{"compound": "hydroxylated monoclinic HfO2(-111), with 2.3 terminal OH and 2.3 bridging OH per nm²", "system": "band of the skeletal bend at W bonded to five F and two O (mixed with the skeletal bend at Hf bonded to F and six O; one mode per cell) at the reacting site after the step O-H* + WF6 → O-WF5* + HF, 1.3 nm² cell", "method": "DFT-PBEsol", "remark": "such values missed their lab check in r2SCAN+rVV10; other bonds also changed, which the equation doesn't show; the product may have lower forms; less sure, as it couples to atoms that were held", "harmonic vibrational wavenumber ν̃ [cm⁻¹]": 312}
{"compound": "GaF3 in its bulk form", "space_group": "R-3c", "system": "etch reaction GaF3(s) + CH3CN(g) → GaF3(CH3CN)(g)", "method": "RPBE//r²SCAN+rVV10", "remark": "only r2SCAN+rVV10 has a lab check's verdict", "overall reaction energy, normalised to the number of atoms removed [eV]": 0.27}
{"compound": "amorphous In-Ga-Zn oxide (In:Ga:Zn = 1:2:1)", "system": "O atom (neighbours Ga at 1.84 Å (which has 4 O), Zn at 1.88 Å (4 O), Zn at 1.94 Å (3 O); 2.67 Å from the defect) at an O vacancy holding one H (charge -1; as H on metal; the missing O was bonded to 2 In and 1 Ga; nearest metals Zn at 1.6 Å, Ga at 1.7 Å, In at 2.3 Å, In at 2.5 Å and In at 3.7 Å)", "method": "LAK on r²SCAN geometries", "remark": "such values missed their lab check; a learned potential made the glass; metals trap two of the electrons, and in HSE06 such forms are almost never as stable as charge +1", "nuclear quadrupole coupling constant C_Q of ¹⁷O [MHz]": -4.83, "quadrupolar asymmetry parameter ηQ": 0.81}
{"compound": "pristine Rh(111) slab", "system": "band of the Mo-Cl stretch of Cl bonded to Mo (one mode per cell) at the reacting site after the step MoO2Cl2 → MoO2Cl* + Cl*, 1.0 nm² cell", "method": "r²SCAN+rVV10", "remark": "not checked against measurements; the product may have lower forms", "infrared intensity per cell for polarization perpendicular to the surface [km/mol]": 41}
{"compound": "In-Ga-Zn oxide (amorphous, 1:4:1 metal atomic ratio)", "system": "O atom (bonded to 2 In and 2 Ga at 1.92 to 2.28 Å), defect-free, quenched sample 8", "method": "DFT (r2SCAN)", "remark": "such values missed their lab check; a learned potential made the glass", "nuclear quadrupole coupling constant C_Q of ¹⁷O [MHz]": -1.55, "quadrupolar asymmetry parameter ηQ": 0.17}
{"compound": "reaction SiH2Cl2* → SiH2Cl* + Cl* on Si-terminated MnP-type RhSi(011) (axes b < a < c) precovered with 4.4 PF3 per nm²", "system": "1.58 nm² cell", "method": "RPBE//rev-vdW-DF2", "remark": "not checked against measurements", "reaction energy with each species adsorbed separately [eV]": 0.91}
{"compound": "amorphous Ga-Zn oxide (Ga:Zn = 1:2)", "system": "H atom (neighbours Zn at 1.64 Å (which has 2 O), Zn at 1.82 Å (3 O); nearest O at 2.62 and 2.69 Å) at an O vacancy holding one H (charge 0; as H on metal; the missing O was bonded to 4 Zn; nearest metals Zn at 1.5 Å, Zn at 1.6 Å, Zn at 1.8 Å, Zn at 2.4 Å and Zn at 3.5 Å)", "method": "DFT (r2SCAN)", "remark": "not checked against measurements; a learned potential made the glass; this form is never the stable one in HSE06", "¹H isotropic hyperfine parameter a [MHz]": 286, "¹H A-tensor principal value (smallest by absolute value) [MHz]": 284, "¹H hyperfine interaction along the principal axis of second-strongest coupling [MHz]": 286, "A_max(¹H) (hyperfine principal value of largest magnitude) [MHz]": 289}
{"compound": "amorphous-phase GeO2", "system": "one NH3 molecule, at one cell's lowest site, centred 2.35 Å from the nearest atom of the undisturbed glass, closest contact N to Ge 2.09 Å", "method": "r²SCAN on r²SCAN+rVV10 geometries", "remark": "not checked against measurements; a learned potential made the glass", "energy of solution from the gas phase (negative if energetically favourable) [eV]": -0.97}
{"compound": "rock-salt MgO", "system": "Al–vacancy complex (Al(Mg)–Va(Mg)), charge 0, spin 1/2, about Cs symmetry, nucleus: O with 6 Mg at 2.08 to 2.14 Å, 2.94 Å from the atom with the most spin, mean of 2 alike", "method": "PBEsol on HSE06 geometries", "remark": "HSE06, which gave the structure, may spread the hole too far; its structure isn't quite that of the measured centre", "isotropic hyperfine parameter a for ¹⁷O [MHz]": -0.92, "¹⁷O anisotropic HFCC A_aniso (A∥ = A_iso + 2A_aniso) [MHz]": -5.24, "e²qQ/h for ¹⁷O [MHz]": -0.57, "Voronoi spin population of the atom [electrons]": 0.032}
{"compound": "adlayer of atomic Cu on Al/Cu-terminated θ-CuAl2(101)", "system": "1.41 nm² cell", "method": "RPBE//rev-vdW-DF2", "remark": "not checked against measurements; lies above a mixture of thinner and denser layers in rev-vdW-DF2", "average formation energy per adsorbed species at 2.1 per square nanometre, referred to solid copper [eV]": -0.20}
{"compound": "amorphous InGaZnO4 with 6.9 OH/nm²", "system": "band of the bend of OH bonded to Ga (mixed with the rock of CH3 bonded to Si; one mode per cell) at the reacting site after the step O-H* + SiMe3(NMe2) → O-SiMe3* + HNMe2, 1.2 nm² cell", "method": "r²SCAN+rVV10", "remark": "not checked against measurements; one small patch, and a learned potential made the glass; the product may have lower forms", "infrared intensity per cell for polarization perpendicular to the surface [km/mol]": 1.1}
{"compound": "baddeleyite (ZrO2)", "system": "Sb at the Zr position (Sb(Zr)), net spin 1 μB at charge 0 and 0 μB at charge -1", "method": "HISS", "remark": "one charge is never the lowest (negative U); this method missed its lab check", "charge-state transition level (0/-1) referenced to the VBM [eV]": 3.36, "charge-state transition level (0/-1) under the CBM [eV]": 2.78}
{"compound": "ordered Hf0.5Zr0.5O2", "space_group": "#65", "system": "interstitial Pt atom (Pt(i))", "method": "DD-RSH-CAM", "remark": "a further charge may be stable; a lower state may be missing; this method missed its lab check", "highest stable defect charge state [e]": 4}
{"compound": "Si", "space_group": "#227", "system": "cobalt impurity on a silicon site at a pure-edge Lomer dislocation, Burgers vector 1/2⟨110⟩, line along ⟨110⟩, glide plane (001), core structure: 5/7 ring, one defect per 15.4 Å of line", "method": "HSE06 on r²SCAN geometries", "remark": "the same calculation in r2SCAN missed its lab check; may be much too strong, as the cell's other dislocations add to the shear; the crystal between the cell's cores is strongly sheared", "Eb to the dislocation (q = 0, Eb > 0 attractive) [eV]": 0.86}
{"compound": "the reaction CH3OH* → CH3* + OH* on Ru(0001) precovered with 5.9 Cl per nm²", "system": "1.02 nm² cell", "method": "optB88-vdW//rev-vdW-DF2", "remark": "the same calculation in rev-vdW-DF2 missed its lab check on clean surfaces' barriers", "energy barrier for the surface reaction from the adsorbed initial state [eV]": 2.01, "reverse activation barrier from the separately adsorbed products [eV]": 2.06, "apparent activation energy relative to the gas-phase reactant [eV]": 1.00, "transition-state destabilization relative to the clean surface, both energies referenced to the gas (positive = less stable) [eV]": 0.12}
{"compound": "regular Si atom (as a self-trapping site) near the interface of SiO2 on Si(001) (model 2)", "system": "2.2 Å into the amorphous SiO2 from interface 2, at a site bonded to 4 O", "method": "HISS", "remark": "one site in one model; shallow levels aren't counted", "stable charge state throughout the Si band gap [e]": 0.00}
{"compound": "In-Ga-O in the amorphous phase (In:Ga at. ratio 1:1)", "system": "In atom (with a share of the trapped electrons; neighbours O at 2.11, 2.13 and 2.18 Å; nearest metal Ga at 2.75 Å; 1.49 Å from the defect) at an O vacancy (charge 0; the missing O was bonded to 1 In and 2 Ga; nearest metals In at 1.5 Å, Ga at 1.8 Å, Ga at 2.5 Å, Ga at 3.0 Å and Ga at 3.6 Å)", "method": "DFT (r2SCAN)", "remark": "not checked against measurements; a learned potential made the glass; with the core hole its sign may differ", "initial-state ΔBE(In 1s) vs. the In mean in the defect-free film [eV]": 0.48, "defect-induced initial-state shift in the In 1s binding energy of the same atom [eV]": 0.26}
{"compound": "(101)-oriented alpha-cristobalite SiO2 with 4.9 Q3 Si-OH surface sites per nm²", "system": "band of the symmetric C-H stretch of CH2 bonded to C and O (the higher in wavenumber of 2 such; one mode per cell) at the reacting site after the step O-HfCl3* + glycol → O-HfCl2(OCH2CH2OH)* + HCl (earlier: HfCl4 binds at O-H and loses Cl as HCl), 1.6 nm² cell", "method": "DFT-PBEsol", "remark": "such values missed their lab check in r2SCAN+rVV10; another conformer than in r2SCAN+rVV10; the product may have lower forms", "harmonic vibrational wavenumber ν̃ [cm⁻¹]": 2954}
{"compound": "LaF3 in its bulk form", "space_group": "P-3c1", "system": "etch reaction LaF3(s) + 2 CH3CN(g) → LaF3(CH3CN)2(g)", "method": "r²SCAN+rVV10", "overall reaction energy, normalised to the number of atoms removed [eV]": 2.95}
{"compound": "fluorinated hexagonal wurtzite (P6_3mc) ZnO(10-10) with 11.9 F/nm²", "system": "ligand transfer F* + SiCl3(CH3) → Cl* + SiFCl2(CH3), which hands Cl to a top Zn atom (originally bonded to 4 F and 1 O), 1.34 nm² cell", "method": "r²SCAN+rVV10", "remark": "this method missed its lab check on barriers; a more strongly bound state lies off this path; the surface is metastable, as it has a lower form", "effective activation energy Ea,eff (largest uphill climb from any state to a later one, desorption included) [eV]": 0.54}
{"compound": "bixbyite In2O3", "space_group": "#206", "system": "Ge–Zn complex (Ge(In)–Zn(In)), charge +1, spin 1/2, on the In site with 6 O at a mean 2.18 Å and the In site with 6 O at a mean 2.19 Å, about C1 symmetry, nucleus: O with 1 Zn at 2.04 Å and 3 In at 2.24 to 2.27 Å, 2.61 Å from the atom with the most spin", "method": "r²SCAN on HSE06 geometries", "remark": "a lower, rearranged state exists; in a test radical the isotropic part was over 25% off the all-electron value", "isotropic hyperfine parameter a for ¹⁷O [MHz]": -46.0, "¹⁷O anisotropic HFCC A_aniso (A∥ = A_iso + 2A_aniso) [MHz]": -36.3}
{"compound": "4H-SiC", "system": "As–C complex (As(Si)–C(i)), 4H polytype, charge 0, Cs symmetry, local vibrational mode: the highest of 2, mainly a stretch of C-C", "method": "HSE06 at r²SCAN's lattice", "ω_harm [cm⁻¹]": 1464}
{"compound": "a single Pd adatom on monolayer MoTe2", "method": "rev-vdW-DF2", "remark": "the same calculation in r2SCAN+rVV10 missed its lab check on barriers", "adatom migration barrier for hopping in the most favorable direction [eV]": 0.423}
{"compound": "pristine (110) facet of Ta", "system": "ordered monolayer of the thiol C11H24S (R-SH → RS* + ½ H2, R = undecyl), 3.72 molecules per nm², 2 per cell", "method": "BEEF-vdW on rev-vdW-DF2 geometries", "remark": "this kind of calculation missed its lab check; such changes were mostly too negative", "WF shift vs. uncoated substrate [eV]": -2.00}
{"compound": "Rh in place of one W atom 4.6 Å below the W(100) surface", "method": "rev-vdW-DF2", "remark": "this method missed its lab check on pure metals", "ΔE_sub (Rh from Rh(s), W to W(s)) [eV]": 0.68}
{"compound": "bond cleavage in adsorbed SiHF3 yielding SiHF2* + F* on the Mo/Si termination of tetragonal MoSi2(110)", "method": "harmonic transition-state theory on rev-vdW-DF2", "remark": "this method missed its lab check on barriers; it probably has a faster way to split", "lg(k_fwd/s⁻¹) at 200 °C": 1.0, "lg(k_fwd/s⁻¹) at 300 °C": 3.0, "lg(k_fwd/s⁻¹) at 400 °C": 4.4, "log10 of the site-normalized backward rate constant in s⁻¹ at unit coverages, 300 °C": 7.2, "log10 of the reactive uptake coefficient per gas-surface collision at T = 300 °C": -3.7}
{"compound": "gaseous MoCl2(CO)3", "system": "name: tricarbonyldichloromolybdenum", "method": "G0W0@ωB97X-D3(BJ)//ωB97X-D3(BJ)", "remark": "not checked against measurements; a ground state's spin is unsure", "binding energy of occupied level 1 counted down from the HOMO, degenerate levels counted once [eV]": 8.8, "binding energy of occupied level 2 counted down from the HOMO, degenerate levels counted once [eV]": 9.2, "binding energy of occupied level 3 counted down from the HOMO, degenerate levels counted once [eV]": 11.4, "binding energy of occupied level 4 counted down from the HOMO, degenerate levels counted once [eV]": 11.9, "binding energy of occupied level 5 counted down from the HOMO, degenerate levels counted once [eV]": 12.1, "binding energy of occupied level 6 counted down from the HOMO, degenerate levels counted once [eV]": 12.2}
{"compound": "Ge vacancy near the SiO2/strained Si0.5Ge0.5(001) interface (in-plane lattice parameter of Si)", "system": "2.0 Å into the Si0.5Ge0.5 from interface 2, at a site bonded to 1 Ge + 3 Si", "method": "hybrid DFT (HSE06)", "remark": "one site in one model; one charge is only metastable; the defect moves or rebonds away from this site; includes a wider rearrangement of the stack; not converged with the cell's size; this method missed its lab check; includes rebonding", "ET,vert(+1→0) − EV(Si0.5Ge0.5) [eV]": -0.01, "configuration-coordinate difference ΔQ between the +1 and 0 charge states [amu^½ Å]": 31.1}
{"compound": "orthorhombic (Pca2_1) HfO2(001) ferroelectric capacitor with Mo(110) electrodes at zero bias", "system": "10 cation planes thick, bcc Mo strained to fit the film, abrupt single-domain model, polarization counted from cubic fluorite, planes counted from the interface that the polarization points away from", "method": "r²SCAN+rVV10", "remark": "not checked against measurements", "out-of-plane polar cation–anion displacement δz in cation plane 2 [angstrom]": 0.28, "out-of-plane polar cation–anion displacement δz in cation plane 3 [angstrom]": 0.30, "out-of-plane polar cation–anion displacement δz in cation plane 4 [angstrom]": 0.30, "out-of-plane polar cation–anion displacement δz in cation plane 5 [angstrom]": 0.30, "out-of-plane polar cation–anion displacement δz in cation plane 6 [angstrom]": 0.30, "out-of-plane polar cation–anion displacement δz in cation plane 7 [angstrom]": 0.30}
{"compound": "In-Ga-Zn oxide (amorphous, 4:2:3 metal atomic ratio)", "system": "In atom (bonded to 4 O; to 5 O without the defect; 2.03 Å from the defect) at an O vacancy with one H 3.7 Å away (charge -1; as H on metal; the missing O was bonded to 1 In, 1 Ga and 2 Zn; the metals nearest to the vacant site are Zn at 1.6 Å, In at 2.0 Å, In at 2.2 Å, Zn at 2.3 Å and Ga at 3.0 Å)", "method": "LAK on r²SCAN geometries", "remark": "such values missed their lab check, which had only other elements; a learned potential made the glass; it may ionize in a larger cell; metals trap two of the electrons, and in HSE06 such forms are almost never as stable as charge +1", "¹¹⁵In NQCC (C_Q) [MHz]": -83}
{"compound": "beta-Ga2O3", "space_group": "#12", "system": "S–vacancy complex (S(O)–Va(Ga)), on the Ga site with 4 O neighbours at a mean 1.84 Å and the O site with 3 Ga neighbours at a mean 1.91 Å, net spin 1 μB at charge -2 and 0 μB at charge -3", "method": "HISS", "remark": "one charge is never the lowest (negative U); the host also self-traps holes; such values missed their lab check", "emission FWHM at 0 K for hole capture in charge state -3 [eV]": 0.52}
{"compound": "SiO2 on a 4H-SiC(1-100) substrate", "system": "C atom (bonded to 1 C at 1.73 Å and 3 Si at 1.90 to 2.00 Å; bonded to the added C; 1.2 Å into the 4H-SiC from the interface) at C on Si's site (charge 0; 2.0 Å into the 4H-SiC from the interface) in a stack", "method": "PBEsol ΔSCF on HSE06 geometries", "remark": "atoms' shifts narrowly missed their lab check; one small model of the interface", "EB(C 1s) − ⟨EB⟩(C 1s inside defect-free 4H-SiC) [eV]": 0.78, "initial-state part of ΔEB(C 1s) w.r.t. the mean EB of interior sites in 4H-SiC with the defect absent [eV]": 0.83, "core-hole screening component of the carbon 1s XPS shift from the mean peak position inside the 4H-SiC without the defect [eV]": -0.05}